Pb1 S5 Sn4 (space group R-3m) by r2SCAN (remark: without LO-TO splitting) => highest Γ-point phonon frequency 232 cm^-1
ZrTiMoPd (space group F-43m) by EAM (force field) => bulk elastic modulus 161 GPa
Pb4STe3 (space group C2/m), +1.5% uniaxial strain along [010], other dimensions held by r2SCAN => strain energy 1.752 meV per atom, uniaxial stress (tension positive) 1.132 GPa
Ba4ZnAl (space group P4/mmm) by PBEsol => bulk elastic modulus 15 GPa
S5 Se3 Zr4 (space group Cm) by GFN1-xTB (tight binding) (remark: doubtful: it relaxed to a cell whose proportions differ from the given one's by over 8%; without LO-TO splitting) => highest Γ-point phonon frequency 283 cm^-1
CaInFeF6 (space group P312) by HSE06 => enthalpy of formation -2.9 eV per atom
HfMoGe4 (space group C2/m) by PBEsol => enthalpy of formation -0.3 eV per atom
Hf1 N1 Ti1 (space group P3m1) by RPA@r2SCAN => enthalpy of formation -1.2 eV per atom
Ti3Mo2Al (space group P4/mmm) by PBEsol (remark: without LO-TO splitting) => highest Γ-point phonon frequency 317 cm^-1
Zn5S3Te2 (space group R3m) by GAM => CBM effective mass 0.13 m_e
IrOI2 (space group Immm) by rVV10 => lowest q = 0 optical phonon frequency ν_opt (minus sign if imaginary) 46.65 cm^-1
La1 Lu1 S3 (space group Pnma) by r2SCAN => enthalpy of formation -2.5 eV per atom
Hf2InS (space group R3m) by PBEsol (remark: without LO-TO splitting) => highest Γ-point phonon frequency 380 cm^-1
C3 Si3 Sn2 (space group Pm), (100) biaxial strain, ε = -0.5% by r2SCAN => lattice parameter along the a axis 5.036 Å, b 3.125 Å, c-axis lattice parameter 7.643 Å, volumetric mass density 4.952 g/cc, ⟨d_NN⟩ 1.958 Å, distance from tin to the closest atom in its first coordination shell 2.332 Å
Ag2 Cu1 In1 (space group P4/mmm) by vdW-DF3-opt2 => density of states within about 0.2 eV of the Fermi energy 0.291 states/eV per atom, ⟨v_F⟩ 11.56 10⁵ m/s
VPd (space group P4/mmm) by WC => density of states within about 0.2 eV of the Fermi energy 0.929 states/eV per atom, ⟨v_F⟩ 3.856 10⁵ m/s